Simulation summary

a mean-field microkinetic model on RPBE//rev-vdW-DF2 (worse than guessing on published processes) gives thermal ALD of Ir on Ir(211) from Ir(hfac)(CO)2, then HCOOH (doses: 10 Pa for 2 s then 100 Pa for 10 s, with 5 s purges, hfac: hexafluoroacetylacetonate) (remark: this model missed its lab check; every site acts as a step edge in the model; the precursor already loosens a ligand as it lands; the model has no sink for the precursor's carbon, so any that stays limits growth; self-limited growth) a net Ir growth per cycle at 400 °C of 2.6 atoms/nm².